{"compound": "bixbyite In2O3", "space_group": "Ia-3, #206", "system": "S dopant on an O site, spin state with total moment 0 μB for defect charge +6 and 1 μB for defect charge +5", "method": "DD-r²SCAN", "remark": "it has rearranged away from the named sites; the same atoms are lower as another defect; a lower electronic state was found; one charge is never the lowest (negative U); an unsure charge correction; from an extrapolated curve; such values missed their lab check", "relaxation energy in charge state +5, from the equilibrium geometry of charge state +6 [eV]": 2.58}
{"compound": "an isolated pair of neutral H and He atoms", "system": "lowest electronic state found, the interaction energy over the bare nuclei's repulsion", "method": "scalar-relativistic r²SCAN", "remark": "not checked against measurements", "screening function φ(2 Å)": 0.00566, "screening function φ(2.2 Å)": 0.00315}
{"compound": "bare Pt(111)", "system": "reaction SiMe2(NMe2)2 → SiMe2(NMe2)* + NMe2* (SiMe2(NMe2)2 = bis(dimethylamino)dimethylsilane), 1.07 nm² cell", "method": "optB88-vdW//r²SCAN+rVV10", "remark": "r2SCAN+rVV10 missed its lab check on barriers; its electronic state is in doubt", "surface reaction barrier starting from the adsorbed state [eV]": 1.02, "apparent activation energy relative to the separated reactants [eV]": -0.65}
{"compound": "an isolated pair of neutral Ar and Fe atoms", "system": "lowest electronic state found, head-on collision, by centre-of-mass energy", "method": "scalar-relativistic MP2", "remark": "not checked against measurements; less sure, as one determinant describes the pair poorly", "classical turning point at 1 eV [Å]": 2.271, "classical turning point at 10 eV [Å]": 1.466}
{"compound": "adsorbate layer of CO on TaSi2(10-12) with Si termination", "system": "lateral cell area: 1.53 nm²", "method": "r²SCAN+rVV10//rev-vdW-DF2", "remark": "not checked against measurements; lies above a mixture of thinner and denser layers in rev-vdW-DF2", "average binding energy per adsorbate at 7.9 per nm², with negative meaning bound [eV]": -1.05}
{"compound": "isolated O⁰–Pb⁰ atom pair", "system": "lowest state found, impact parameter b = 0, vs. Ecm", "method": "scalar-relativistic r²SCAN", "remark": "not checked against measurements; lacks spin-orbit coupling, which matters here", "classical turning point at 1 eV [Å]": 1.494, "classical turning point at 3 eV [Å]": 1.451, "classical turning point at 10 eV [Å]": 1.346, "classical turning point at 30 eV [Å]": 1.187, "classical turning point at 100 eV [Å]": 0.950}
{"compound": "bare Mo(110) substrate", "system": "ordered monolayer of the alkyne C14H26 (R-C≡CH → RCC* + ½ H2, R = dodecyl)", "method": "r²SCAN+rVV10 on rev-vdW-DF2 geometries", "remark": "not checked against measurements; a small difference, which magnifies errors", "ΔE_rxn per additional molecule for a coverage change from 3.58 to 4.09 nm⁻² (exothermic if negative) [eV]": -4.0, "ΔE_rxn per additional molecule for a coverage change from 4.09 to 4.77 nm⁻² (exothermic if negative) [eV]": -4.6}
{"compound": "the gas-phase reaction Zr(NiPr2)(OMe)3 → ZrH(OMe)3 + iPrN=CMe2", "method": "PBE0-D3(BJ)", "remark": "not checked against measurements", "heat of reaction at 298 K (ΔH, negative if exothermic) [kJ/mol]": 171.7, "reaction entropy change at 298 K, 1 bar [J/(mol K)]": 178}
{"compound": "aqueous oxidation of the Si-H bond of Si(SiH3)(PH2)(OH)-H (a cluster model of silicon with phosphorus) by H2O2", "system": "3 additional explicit water molecules, 1 M etchant, stepwise oxidation", "method": "ωB97M-V/SMD//B3LYP-D4", "remark": "this method missed its lab check", "G_rel of the reactant complex (RC) at 25 °C, with the infinitely separated reactants set to zero [kJ/mol]": 24.8, "ΔGIM relative to the sum of the isolated reactants (adduct intermediate, T = 25 °C) [kJ/mol]": 79.4, "Gibbs energy at 25 °C of the second activated complex (formation of H–O, scission of Si–H and O–O, transfer of hydrogen) taking the separated reactants as zero [kJ/mol]": 120.7, "product-complex free energy at 25 °C, referenced to the free reactants [kJ/mol]": -425.3}
{"compound": "the reaction CH2OH* → HCHO* + H* on Mo/N-terminated β-Mo2N(001)", "method": "harmonic transition-state theory on rev-vdW-DF2", "remark": "this method missed its lab check on barriers; the program warned about an electronic state", "base-10 logarithm of the forward reaction rate constant in s⁻¹ at 200 °C": 8.4, "base-10 logarithm of the forward reaction rate constant in s⁻¹ at 300 °C": 9.1, "base-10 logarithm of the forward reaction rate constant in s⁻¹ at 400 °C": 9.7}
{"compound": "a-SiO2 with 4.1 Si-CH3 groups/nm²", "system": "etch step (*O)2Si(CH3)2 + HF(g) → (*O)2SiF(CH3) + CH4(g) (HF replacing CH3), attack on the 1.84 Å bond of the Si with pre-reaction bonds to O (1.64, 1.65 Å) and C (1.84, 1.85 Å), in a cell of 1.45 nm²", "method": "HSE06-D3(BJ)//r²SCAN+rVV10 with a ωB97M-V cluster correction", "remark": "r2SCAN+rVV10 missed its lab check on barriers; may include the release of crowding strain; one patch of a glass that a learned potential made; one site of one small amorphous model", "E_act (adsorbed reactants → TS) [eV]": 1.93, "ETS (relative to separated reactants) [eV]": 1.56, "activation energy of the reverse reaction starting from the adsorbed products [eV]": 3.90}
{"compound": "a (001) superlattice of anatase TiO2 and SiO2", "system": "1 and 1 cation planes in turn, stress-free, space group I-4m2", "method": "HSE06 on r²SCAN+rVV10 geometries", "remark": "not checked against measurements", "calculated VBM–CBM gap [eV]": 3.6}
{"compound": "non-crystalline In–Ga–Zn oxide with [In]:[Ga]:[Zn] = 3:1:2", "system": "O atom (neighbours Ga at 1.89 Å (which has 4 O), Ga at 1.90 Å (3 O), Zn at 2.05 Å (4 O), Zn at 2.37 Å (4 O); 2.36 Å from the defect) at an O vacancy (charge 0; the missing O was bonded to 1 In, 1 Ga and 2 Zn; nearest metals Ga at 1.7 Å, In at 1.9 Å, Zn at 2.4 Å, Zn at 2.9 Å and Zn at 2.9 Å)", "method": "r²SCAN with a full core hole", "remark": "such values missed their lab check; a learned potential made the glass; includes a lasting rearrangement of the glass", "shift in the O K-edge absorption threshold with respect to the same atom without the defect [eV]": 0.09, "ΔE_centroid (O K-edge XAS, relative to the same atom without the defect) [eV]": -0.26}
{"compound": "*CH2CHOH → *CH2COH + *H over Ir(111)", "method": "optB88-vdW//rev-vdW-DF2", "remark": "the same calculation in rev-vdW-DF2 missed its lab check", "forward barrier Ea,fwd, referenced to the adsorbed reactant [eV]": 0.41, "transition-state energy relative to the gas-phase reactant [eV]": -1.05}
{"compound": "a-SiN:H ([H] = 20 at.%, cell composition Si44N62H26)", "system": "reaction Si-H + H2S → Si-SH + H2 of one molecule with one Si-H bond, one 1.48 Å bond chosen for a low-energy final state, first coordination shell 1 H + 3 N around the attacked Si and 1 Si around the leaving H", "method": "transition-state theory on r²SCAN+rVV10", "remark": "not checked against measurements; the glass is a bond-switching model; no tunnelling or back reaction", "common logarithm of the preexponential factor A in s⁻¹ (T = 25 °C, zero-point contribution included)": 13.3, "intrinsic rate constant at 400 °C with the molecule in place at the bond (log10 of the value in s⁻¹)": -2.5, "log10 per-bond rate (s⁻¹, equilibrated with 1 bar of gas, 400 °C)": -4.3, "common logarithm of the preexponential factor A in s⁻¹ (T = 400 °C, zero-point contribution included)": 12.4, "intrinsic rate constant at 900 °C with the molecule in place at the bond (log10 of the value in s⁻¹)": 3.6, "log10 per-bond rate (s⁻¹, equilibrated with 1 bar of gas, 900 °C)": 0.1}
{"compound": "the gas-phase dissociative electron attachment e⁻ + AsO(OH) → AsO + OH⁻", "method": "r²SCAN-D4//ωB97X-D3(BJ)", "remark": "not checked against measurements", "thermodynamic energy threshold E_thr at 0 K [eV]": 2.29}
{"compound": "aqueous cleavage of the B-N bond of B(OH)2-NHBH2 (a cluster model of boron nitride) by acid hydrolysis with H3O⁺", "system": "1 M etchant, 3 more waters treated explicitly, associative channel", "method": "ωB97M-V/C-PCM//B3LYP-D4", "remark": "this method missed its lab check; probably too high, as the hydronium must stay beside the bond", "maximum Gibbs energy rise from the reactants or any minimum to a later transition state at 25 °C [kJ/mol]": 110.8, "log10 of the pseudo-first-order Eyring rate constant per bond in s⁻¹ at 25 °C and 1 mol/L etchant": -6.6}
{"compound": "SiGe (F-43m) with Sb replacing 0.926% of the Si atoms (2.2×10²⁰ cm⁻³)", "system": "ordered alloy, periodic dopants in charge state q = 0, undoped lattice parameters from r2SCAN, w/o SOC", "method": "TASK on r²SCAN geometries", "remark": "not checked against measurements", "number of free electrons per dopant atom": 1}
{"compound": "gaseous WCl5(C2H4)⁻", "system": "triplet, anion of: pentachloro(ethylene)tungsten", "method": "ωB97M-V//ωB97X-D3(BJ)", "remark": "the singlet is spin-contaminated, so the true gap may differ much", "singlet–triplet splitting ΔEST (singlet minus triplet, no ZPE) [eV]": 0.20}
{"compound": "gas-phase dissociation AlMe(NEtMe) → Al(NEtMe) + CH3", "method": "PBE0-D3(BJ)//ωB97X-D3(BJ)", "remark": "not checked against measurements", "dissociation energy at 0 K [eV]": 1.73}
{"compound": "interstitial oxygen in amorphous InGaZnO4", "system": "at a site where it rests at charge 0 as a peroxide ion, with O bonded to In at 2.22 Å, and O bonded to Ga at 1.92 Å, Ga at 2.08 Å, In at 2.39 Å", "method": "HSE06", "remark": "a learned potential made the glass; not checked against measurements, and a related check on crystals missed; a single hole may be bound too weakly; one site in one model; includes a lasting rearrangement of the glass", "U_eff [eV]": -0.25}
{"compound": "amorphous WO3 with 4.1 OH/nm² (model of the native oxide on W)", "system": "reaction O-H* + RuCp2 → O-Ru(C5H5)* + CpH (RuCp2 = bis(cyclopentadienyl)ruthenium), slab cell with a surface area of 1.46 nm²", "method": "rev-vdW-DF2//r²SCAN+rVV10", "remark": "r2SCAN+rVV10 missed its lab check on barriers; an approximate top, which may be no true saddle; one patch of a glass that a learned potential made", "surface reaction barrier starting from the adsorbed state [eV]": 1.17, "apparent activation energy relative to the separated reactants [eV]": 0.29}
{"compound": "gaseous TeS", "system": "name: tellurium monosulfide", "method": "r²SCAN-D4//ωB97X-D3(BJ)", "remark": "this method's mean absolute error is over its lab check's limit", "EA_ad [eV]": 1.91}
{"compound": "hexagonal VSi2", "space_group": "P6_222, #180", "system": "Si-on-vanadium antisite", "method": "RPBE + dilute-defect thermodynamics", "remark": "not checked against measurements", "low-temperature effective formation energy at exact stoichiometry [eV]": 3.20}